Q: What does GGA-PBEsol give for K2Sc2Bi2Se (I4/mmm)?
A: The electronic density of states near the Fermi level (within about 0.4 eV) is 0.330 states/eV per atom.

Q: What does HSE give for rhombohedral La$_6$ZrO$_{12}$ (lanthanum zirconium oxide) (R$\bar{3}$)?
A: The electronic density of states near the Fermi level (within about 0.4 eV) is 0.845 states/eV per atom.

Q: What does GGA-PBEsol give for Y5AuSe4 (I4/m)?
A: The electronic density of states near the Fermi level (within about 0.4 eV) is 0.446 states/eV per atom.

Task: estimate the GGA-PBEsol result for neutral Nb$_\text{Ti}$ (site 2 of 2) in rhombohedral Ti$_2$HfNb$_2$C$_5$ (titanium hafnium niobium carbide) (R3m) (40 atoms per supercell).
Answer: electronic density of states near the Fermi level (within about 0.4 eV) 0.286 states/eV per atom

Q: What does GGA-PBEsol give for Os$_\text{Fe}$ (next to 3 Fe and 5 Si) in cubic Fe$_{11}$Si$_5$ (iron silicide) (Pm$\bar{3}$m) (substituted fraction x = 1/22)?
A: The electronic density of states near the Fermi level (within about 0.4 eV) is 0.764 states/eV per atom, the spin polarization near the Fermi level is 35.86 %, the net magnetic moment of the simulation cell (spin only) is 24.38 μ_B and the largest local magnetic moment (spin contribution) is 2.574 μ_B.

Task: estimate the r²SCAN result for tetragonal ordered Hf$_{0.5}$Zr$_{0.5}$Nb$_2$Al$_4$ (P4/mmm).
Answer: electronic density of states near the Fermi level (within about 0.4 eV) 0.390 states/eV per atom and E$_{mix}$ (ref. ZrNb$_2$Al$_4$ and HfNb$_2$Al$_4$, both I4/mmm) 0.002 meV atom⁻¹

Task: estimate the rev-vdW-DF2 result for a neutral Se-on-Te antisite (site 4 of 5) in InSb3SeTe5 (R3m) (40-atom cell).
Answer: electronic density of states near the Fermi level (within about 0.4 eV) 0.169 states/eV per atom

Task: estimate the MVS result for NiBiTe (P3m1).
Answer: electronic density of states near the Fermi level (within about 0.4 eV) 0.427 states/eV per atom

Task: estimate the r²SCAN result for neutral Sr$_\text{Al}$ (site 1 of 3) in tetragonal SrZn$_2$Al$_6$ intermetallic (P4/mmm) (36 atoms per supercell).
Answer: electronic density of states near the Fermi level (within about 0.4 eV) 0.385 states/eV per atom

Q: What does r²SCAN give for B$_\text{C}$ in cubic V$_3$Al$_2$C (vanadium aluminum carbide) (P4$_1$32) (x_B = 12.5%)?
A: The electronic density of states near the Fermi level (within about 0.4 eV) is 0.487 states/eV per atom.

Task: estimate the HSE result for Sn$_\text{Si}$ in monoclinic Y$_4$SiAsS$_2$ (P2/m) (substituted fraction x = 1/4).
Answer: electronic density of states near the Fermi level (within about 0.4 eV) 0.192 states/eV per atom

Q: What does GGA-PBEsol give for hexagonal CaZnSn intermetallic (P6$_3$mc)?
A: The electronic density of states near the Fermi level (within about 0.4 eV) is 0.127 states/eV per atom.